{"formula": "α-cristobalite SiO₂(101) surface with 4.9 Si-H groups per nm²", "case": "reaction Si-H* + Ru(PhEt)(Et-chd) → Si-Ru(Et-chd)(PhEt·H)* (Ru(PhEt)(Et-chd) = (1-ethyl-1,4-cyclohexadiene)(ethylbenzene)ruthenium), supercell area 1.63 nm², p_gas = 10 Pa", "xc": "transition-state theory on optB88-vdW//r²SCAN+rVV10", "remark": "r2SCAN+rVV10 missed its lab check on sticking probabilities; a lower path may exist; with estimated vibrations", "common logarithm of the forward reaction rate coefficient (per second, from the adsorbed state) at 250 °C": -1.6}
{"formula": "bare copper(111)", "case": "reaction Mo(NtBu)2(NMe2)2 → C12H29MoN4* + H* (by C-H scission; Mo(NtBu)2(NMe2)2 = bis(tert-butylimido)bis(dimethylamido)molybdenum), supercell area 1.48 nm², p_gas = 10 Pa", "xc": "transition-state theory on optB88-vdW//r²SCAN+rVV10", "remark": "r2SCAN+rVV10 missed its lab check on sticking probabilities", "common logarithm of the forward reaction rate coefficient (per second, from the adsorbed state) at 250 °C": 4.7, "log10 of the back-reaction rate constant in s⁻¹ at 250 °C": 9.5, "base-10 logarithm of the reactive sticking coefficient, 250 °C": -4.8}
{"formula": "a-Al₂O₃ slab with 7.2 surface OH per nm²", "case": "reaction O-H* + Ru(EtCp)(dmpd) → O-Ru(dmpd)* + EtCpH (Ru(EtCp)(dmpd) = (2,4-dimethylpentadienyl)(ethylcyclopentadienyl)ruthenium), supercell area 1.11 nm², p_gas = 10 Pa", "xc": "transition-state theory on rev-vdW-DF2//r²SCAN+rVV10", "remark": "this method missed its lab check on sticking probabilities; crowded by its periodic images; one patch of a glass that a learned potential made; the slab has a lower form", "common logarithm of the forward reaction rate coefficient (per second, from the adsorbed state) at 250 °C": -2.5}
{"formula": "model native oxide of W: a-WO₃, 4.1 OH nm⁻²", "case": "reaction C6H11* + H2O → C6H12O + H* at a full inhibitor layer of 3-hexyne (bound by hexyne + H* → C6H11*; 2.7 per nm²), supercell area 1.46 nm², p_gas = 10 Pa", "xc": "transition-state theory on rev-vdW-DF2//r²SCAN+rVV10", "remark": "r2SCAN+rVV10 missed its lab check on layers' densities and losses; an approximate top, which may be no true saddle; one patch of a glass that a learned potential made; with estimated vibrations", "common logarithm of the forward reaction rate coefficient (per second, from the adsorbed state) at 250 °C": -7.7}
{"formula": "Si(100)-2×1 fully covered by H–Si–Si–NH₂ dimers with the same orientation along the row", "case": "reaction N-H* + Ru(EtCp)2 → N-Ru(EtCp)* + EtCpH (Ru(EtCp)2 = bis(ethylcyclopentadienyl)ruthenium) at a full inhibitor layer of butanethiol (bound by BuSH + NH2* → C4H9S* + NH3; 3.4 per nm²), less one molecule per cell,, supercell area 1.18 nm², p_gas = 10 Pa", "xc": "transition-state theory on rev-vdW-DF2//r²SCAN+rVV10", "remark": "not checked against measurements; crowded by its periodic images; with estimated vibrations", "common logarithm of the forward reaction rate coefficient (per second, from the adsorbed state) at 250 °C": -20.6}
{"formula": "wurtzite CoO(0001) with 5.7 bridging OH per nm² (a model of cobalt's native oxide)", "case": "reaction Ru(tmm)(CO)3 → Ru(tmm)(CO)2* + CO (Ru(tmm)(CO)3 = tricarbonyl(trimethylenemethane)ruthenium) at a full inhibitor layer of butylphosphonic acid (bound by BuPO3H2 → PC4H10O3* + H*; 2.8 per nm²), 1.40 nm² cell, gas at 10 Pa", "xc": "transition-state theory on optB88-vdW//r²SCAN+rVV10", "remark": "not checked against measurements; this method nearly closes the oxide's gap; with estimated vibrations", "common logarithm of the forward reaction rate coefficient (per second, from the adsorbed state) at 250 °C": -8.2}
{"formula": "amorphous Si3N4 with 4.3 NH2 and 4.3 NH per nm², carrying the product of N-H* + Ru(cymene)(chd) → N-Ru(cymene)(chd·H)*", "case": "reaction Ru(cymene)(chd·H)* + H2 → RuH(cymene)(chd·H)* + H* (with that H on an atom that held the fragment), supercell area 1.16 nm², p_gas = 10 Pa", "xc": "transition-state theory on optB88-vdW//r²SCAN+rVV10", "remark": "not checked against measurements; a lower path may exist; its edge-sharing tetrahedra may be unusually reactive; one patch of a glass that a learned potential made; the reference surface relaxed to a lower form; the slab has a lower form; the surface rearranged as it relaxed; with estimated vibrations", "common logarithm of the forward reaction rate coefficient (per second, from the adsorbed state) at 250 °C": 0.4}
{"formula": "hydroxylated h-La₂O₃(0001) with 10.0 OH nm⁻²", "case": "reaction O-H* + Ru(EtCp)2 → O-Ru(EtCp)* + EtCpH (Ru(EtCp)2 = bis(ethylcyclopentadienyl)ruthenium) at a full inhibitor layer of butanethiol (bound by BuSH + OH* → C4H9S* + H2O; 5.8 per nm²), less one molecule per cell,, supercell area 1.20 nm², p_gas = 10 Pa", "xc": "transition-state theory on HSE06-D3(BJ)//r²SCAN+rVV10", "remark": "not checked against measurements; from a constrained structure, not a true saddle; the slab has a lower form; the surface has many forms, and lower ones may exist; with estimated vibrations", "common logarithm of the forward reaction rate coefficient (per second, from the adsorbed state) at 250 °C": -55.3}
{"formula": "bare cobalt(0001)", "case": "reaction Hf(NMe2)4 → Hf(NMe2)3* + NMe2* (Hf(NMe2)4 = tetrakis(dimethylamido)hafnium) at a full inhibitor layer of butylphosphonic acid (bound by BuPO3H2 → PC4H10O3* + ½ H2; 5.4 per nm²), supercell area 1.47 nm², p_gas = 10 Pa", "xc": "transition-state theory on rev-vdW-DF2//r²SCAN+rVV10", "remark": "not checked against measurements; a surface atom is drawn up, over an unknown barrier; from a constrained structure, not a true saddle; the top may be a constrained point on the way into the layer; with estimated vibrations", "common logarithm of the forward reaction rate coefficient (per second, from the adsorbed state) at 250 °C": -40.6}
{"formula": "bare tungsten(110)", "case": "reaction [C6H6N]* + HfCl4 → Cl* + [C6H6N]HfCl3* at a full inhibitor layer of aniline (bound by aniline → C6H6N* + ½ H2; 2.7 per nm²), supercell area 1.48 nm², p_gas = 10 Pa", "xc": "transition-state theory on optB88-vdW//r²SCAN+rVV10", "remark": "not checked against measurements; from a constrained structure, not a true saddle; with estimated vibrations", "common logarithm of the forward reaction rate coefficient (per second, from the adsorbed state) at 250 °C": 11.4, "log10 of the back-reaction rate constant in s⁻¹ at 250 °C": 8.6, "log10 of the forward rate per site in s⁻¹ at 250 °C, ignoring the reverse reaction": 3.6}
{"formula": "bare ruthenium(0001)", "case": "reaction [C7H7N]H* + Ru(EtCp)2 → [C7H7N]Ru(EtCp)* + EtCpH (Ru(EtCp)2 = bis(ethylcyclopentadienyl)ruthenium) at a full inhibitor layer of p-toluidine (bound by toluidine → C7H8N* + ½ H2; 1.9 per nm²), supercell area 1.57 nm², p_gas = 10 Pa", "xc": "transition-state theory on rev-vdW-DF2//r²SCAN+rVV10", "remark": "not checked against measurements; with estimated vibrations", "common logarithm of the forward reaction rate coefficient (per second, from the adsorbed state) at 250 °C": -12.1}
{"formula": "Ge(100)-(2×1) with two H per dimer, one on each dimer atom", "case": "reaction Ge-H* + MoOCl4 → Ge-(MoOCl4·H)*, supercell area 1.28 nm², p_gas = 10 Pa", "xc": "transition-state theory on optB88-vdW//r²SCAN+rVV10", "remark": "r2SCAN+rVV10 missed its lab check on sticking probabilities; a higher saddle may lie on the way; an electron probably moves on adsorption; with estimated vibrations", "common logarithm of the forward reaction rate coefficient (per second, from the adsorbed state) at 250 °C": 2.4}